According to DFT (r2SCAN), a Mn_Al center in ScAl (Pm-3m) (rich limits set by the pure elements or spontaneous vacancies, ignoring other compounds) (remark: not checked against measurements) has a solution energy (Sc-rich, Mn from bulk Mn) of -0.32 eV and a solution energy (Al-rich, Mn from bulk Mn) of 0.66 eV.

According to DFT-PBEsol, zinc blende GaN with Mg on 8.33% of the cation sites and Ge on 8.33% of the cation sites (stress-free, one quasi-random Ga40Mg4Ge4N48 cell) (remark: not checked against measurements) has an energy relative to the wurtzite phase of -2.0 meV per formula unit.

According to HSE06 on r2SCAN geometries, a Ga atom (bonded to 4 O; 3.36 Å from the defect) at an O vacancy (charge +2; the missing O was bonded to 1 In and 2 Ga; nearest metals Ga at 2.4 Å, In at 2.5 Å, Ga at 3.4 Å, In at 3.4 Å and Ga at 3.4 Å) in amorphous In-Ga-Zn oxide (In:Ga:Zn = 2:3:1) (remark: such values missed their lab check; a learned potential made the glass; includes a lasting rearrangement of the glass) has a quadrupole coupling C_Q of ⁷¹Ga of 16.5 MHz.

According to PBEsol on r2SCAN geometries, one impact of a neutral 50 eV Ar atom on free-standing single-layer hexagonal BN (incident along the normal, aimed at a point 0.1 Å from the highest B atom, on a line that passes 0.10 Å from B at the top and 1.38 Å from N at the top, slab at 0 K) (remark: not checked against measurements; one trajectory, not a mean) has a lasting energy change (of the relaxed slab and whatever left it, at rest, over the untouched slab and the free projectile) of 17.00 eV.

According to DFT (r2SCAN), an O atom (bonded to 4 In; 3.42 Å from the defect) at an O vacancy holding one H (charge -1; as H on metal; the missing O was bonded to 3 In; nearest metals In at 1.7 Å, In at 1.9 Å, In at 2.2 Å, In at 3.3 Å and In at 3.7 Å) in amorphous In2O3 (a-In2O3) (remark: not checked against measurements; a learned potential made the glass; the structure isn't a minimum in HSE06; it may ionize in a larger cell; metals trap two of the electrons, and in HSE06 such forms are almost never as stable as charge +1; without the cell's charged background, about 0.2 eV higher per unit of positive charge; with the core hole its sign may differ) has an initial-state O 1s binding-energy shift (relative to its element's mean in the defect-free film) of 0.47 eV and an initial-state O 1s binding-energy shift (relative to the same atom without the defect) of -0.10 eV.

At the ωB97M-V/SMD//B3LYP-D4 level, the reaction in water in which peracetic acid oxidizes the Si–Si bond of Si(OH)3–SiH2OH (a molecular model of silicon) (3 further explicit waters, etchant at 1 mol/L, multistep oxidation) (remark: this method missed its lab check; a lower path may exist) shows a Gibbs energy barrier at 25 °C (largest rise from the reactants or any minimum reached first) of 84.9 kJ/mol, a log10 of the Eyring rate per bond in s⁻¹ (25 °C, 1 mol/L of etchant) of -2.1 and a log10 of the second-order Eyring rate constant per bond in L mol⁻¹ s⁻¹ (25 °C, dilute limit) of -2.1.

At the dielectric-dependent r2SCAN hybrid on r2SCAN geometries level, ruthenium interstitial at the extrinsic Frank partial in Si (Fd-3m) (Burgers vector 1/3⟨111⟩, line along ⟨110⟩, fault plane (111), core structure: 5/7 ring, with every atom fourfold, one defect per 15.4 Å of line) (remark: the same calculation in r2SCAN missed its lab check) shows a binding energy to the dislocation (positive if they attract, charge 0) of 1.14 eV.

According to r2SCAN+rVV10//rev-vdW-DF2, NH3* → NH2* + H* on Ru(0001) at a precoverage of 1.3 COD per nm² (1.59 nm² cell, cod: 1,5-cyclooctadiene) (remark: the same calculation in rev-vdW-DF2 missed its lab check on clean surfaces' barriers; the clean surface's cell may differ in width) has an energy of the transition state less that on the clean surface, both relative to the gas of 0.28 eV.

According to transition-state theory on rev-vdW-DF2//r2SCAN+rVV10, the reaction O-AlMeCl* + H2O2 → O-AlCl(OMe)* + H2O (oxidant's insertion; following O-H* + AlMe2Cl → O-AlMeCl* + CH4; the grafted Al is bonded to one O and two OH of the surface) on hydroxylated α-Al2O3(0001), with 15.3 bridging OH per nm² (1.37 nm² cell) (remark: not checked against measurements; a structure isn't fully relaxed) has a log10 of the rate of crossing the barrier in s⁻¹ (from the gas at 1 Torr, per free site, 200 °C) of 4.1, a log10 of the rate of crossing the barrier in s⁻¹ (from the gas at 1 Torr, per free site, 300 °C) of 3.5, a log10 of the rate of crossing the barrier in s⁻¹ (from the gas at 1 Torr, per free site, 400 °C) of 3.1, a log10 of the rate constant of crossing the barrier in s⁻¹ (from the adsorbed state, 100 °C) of 7.4, a log10 of the rate constant of crossing the barrier in s⁻¹ (from the adsorbed state, 200 °C) of 8.5 and a log10 of the rate constant of crossing the barrier in s⁻¹ (from the adsorbed state, 300 °C) of 9.3.

At the DFT (r2SCAN) level, an O atom (bonded to 1 In, 1 Ga and 1 Zn; 2.96 Å from the defect) at an O vacancy (charge +2; the missing O was bonded to 1 Ga and 3 Zn; nearest metals Zn at 2.0 Å, Zn at 2.5 Å, Zn at 2.8 Å, Zn at 2.8 Å and Ga at 3.0 Å) in amorphous In-Ga-Zn oxide (In:Ga:Zn = 1:3:6) (remark: such values missed their lab check; a learned potential made the glass; includes a lasting rearrangement of the glass) shows a quadrupole coupling C_Q of ¹⁷O of 4.33 MHz and a field-gradient asymmetry η of 0.65.

According to HSE06 on r2SCAN geometries, the Ia-3 phase of In2O3 with molybdenum incorporated at 3.12% of its indium sites (9.5×10²⁰ dopants per cm³) (periodic array of neutral dopants, site beside 6 O, at the undoped r2SCAN lattice, site symmetry -3, no spin-orbit coupling) (remark: not checked against measurements) has a calculated band gap of the undoped host of 2.587 eV.

According to hybrid DFT (HSE06), an N dangling bond backed by two Si, with the N replaced by S, near the interface of Si3N4 on polar GaN (5.4 Å into the amorphous Si3N4 from interface 1, the Ga face, (0001), of GaN against Si3N4) (remark: one site in one model) has a net spin moment (charge state 0) of 0.00 μB, a length of the S atom's shortest bond, to Si (charge state 0) of 2.077 Å and an intrinsic atomic orbital (IAO) charge of the S atom (charge state 0) of -0.44 e.

According to ωB97M-V/SMD//B3LYP-D4, the H3O⁺-assisted cleavage of the Si–N bond of Si(NH2)(OH)2-NH2 (a Si3N4 model cluster) by H3PO4 in water (3 further explicit waters, etchant at 1 mol/L, its parts already together, associative path) (remark: this method missed its lab check) has a Gibbs energy of the reactant complex relative to the separated reactants (25 °C) of -12.9 kJ/mol, a Gibbs energy of the first transition state relative to the separated reactants (Si-O forms, 25 °C) of -12.1 kJ/mol, a Gibbs energy of the intermediate relative to the separated reactants (adduct, 25 °C) of -85.1 kJ/mol, a Gibbs energy of the second transition state relative to the separated reactants (Si-N breaks and H transfer, 25 °C) of -51.1 kJ/mol and a Gibbs energy of the product complex relative to the separated reactants (25 °C) of -129.4 kJ/mol.

At the DFT (r2SCAN) level, an O atom (bonded to 2 In and 2 Zn; 2.35 Å from the defect) at interstitial H (charge +1; as a hydroxyl; nearest metals In at 2.5 Å, In at 2.6 Å, In at 2.7 Å, Ga at 2.7 Å and Zn at 3.0 Å) in amorphous In-Ga-Zn oxide (In:Ga:Zn = 5:1:6) (remark: not checked against measurements; a learned potential made the glass; without the cell's charged background, about 0.2 eV higher per unit of positive charge; with the core hole its sign may differ) shows an initial-state O 1s binding-energy shift (relative to its element's mean in the defect-free film) of -0.04 eV and an initial-state O 1s binding-energy shift (relative to the same atom without the defect) of 0.16 eV.

According to DFT (r2SCAN), interstitial Na (Na_i) diffusion in Pd2Si (P-62m) has a Bader charge of Na (at the transition state) of 0.77 e, a magnetic moment of Na (at the transition state) of 0 μB, a relaxation volume (at the transition state) of 30.4 Å³, a shortest Na-Pd distance (at the transition state) of 2.44 Å and a shortest Na-Si distance (at the transition state) of 2.61 Å.

At the RPBE//rev-vdW-DF2 level, the reaction Rh(acac)(cod)* → Rh(cod)* + acac* on Rh(111) precovered with 23.5 B per nm² (1.57 nm² cell, acac: acetylacetonate, cod: 1,5-cyclooctadiene) (remark: the surface itself rearranges; an adsorbed state may be short-lived; the layer has a lower arrangement that the search missed; the barrier may be far too high, as the path may not begin at the reactant's lowest pose; the saddle has no imaginary mode on a rigid slab; the search may have missed a lower arrangement of the layer; DFT didn't follow the whole path; the saddle is mainly another motion than the bond's breaking) shows an activation barrier from the adsorbed reactant of 0.41 eV.

At the DFT (r2SCAN) level, a Zn atom (bonded to 3 O; to 4 O without the defect; 1.51 Å from the defect) at an O vacancy (charge 0; the missing O was bonded to 4 Zn; nearest metals Zn at 1.5 Å, Zn at 1.5 Å, Zn at 1.9 Å, Zn at 2.4 Å and Zn at 3.4 Å) in amorphous Ga-Zn oxide (Ga:Zn = 1:5) (remark: not checked against measurements; a learned potential made the glass; with the core hole its sign may differ) shows an initial-state Zn 1s binding-energy shift (relative to its element's mean in the defect-free film) of 0.90 eV and an initial-state Zn 1s binding-energy shift (relative to the same atom without the defect) of 1.11 eV.

According to rev-vdW-DF2, 5-layer WSe2 stacked AbA BcB CaC BcB CaC from bottom to top (sites lettered from the bottom, anions in capitals) (remark: not checked against measurements; sensitive to the choice of valence shells) has an interlayer binding energy (per interface) of 22.47 meV/Å².

According to binary-encounter-Bethe (BEB) theory on Hartree-Fock orbitals with an ωB97M-V threshold, gaseous SiF3(NiPr2) (name: (diisopropylamino)trifluorosilane) (remark: this method missed its lab check) has a peak total electron-impact ionization cross section of 21.4 Å².

According to rev-vdW-DF2, SiH3N(CH3)2(ads) → N(CH3)2(ads) + SiH3(ads) on TaSi2(10-12) (Si termination, Br precoverage 7.9 nm⁻²) (1.53 nm² cell) (remark: this method missed its lab check on clean surfaces' barriers; the surface itself rearranges; an adsorbed state may be short-lived; it may split as it lands; the layer has a lower arrangement that the search missed; the saddle has no imaginary mode on a rigid slab; the layer rearranges into a higher form than its reference, and a lower one may exist; may include a further rebuilding of the surface; a lower path, on which other bonds change too, may exist) has an activation barrier from the adsorbed reactant of 3.47 eV.

According to hybrid DFT (HSE06), a Pd_In center in cubic InP (F-43m) (net spin 2 μB at charge +1 and 3 μB at charge 0) (remark: the same atoms are lower as another defect; the spin is unsure; such barriers missed their lab check, and real ones can be far lower) has a classical capture barrier from the configuration-coordinate curves (electron capture at charge +1) of 1.68 eV and a Marcus capture barrier (hole capture at charge 0) of 0.00 eV.

According to HISS, Rh on Si's site in 3C-SiC (F-43m) (net spin 1 μB at charge 0 and 2 μB at charge -1) (remark: this method missed its lab check) has a transition level above valence band (0/-1) of 2.42 eV and a transition level below conduction band (0/-1) of 0.33 eV.

At the binary-encounter-Bethe (BEB) theory on G0W0 levels//ωB97X-D3(BJ) level, gaseous SbH(NEtMe)2 (name: bis(ethylmethylamido)hydridoantimony) (remark: not checked against measurements) shows an electron energy at the peak of the ionization cross section of 70 eV.

At the r2SCAN+rVV10 level, the band of the symmetric C-H stretch of CH3 bonded to Al (2 modes per cell) at the reacting site before the step O-H* + O-AlMe2* → (O)2AlMe* + CH4 (earlier: AlMe3 monomer binds at O-H and loses Me as CH4) on a-InGaZnO4 terminated by OH at an areal density of 6.9 nm⁻² (1.2 nm² cell) (remark: such values missed their lab check in r2SCAN+rVV10; one small patch, and a learned potential made the glass; noisy force constants) shows a harmonic wavenumber (intensity-weighted mean) of 2979 cm-1, an anharmonic wavenumber (Morse estimate) of 2850 cm-1 and a harmonic wavenumber with D in place of H of 2140 cm-1.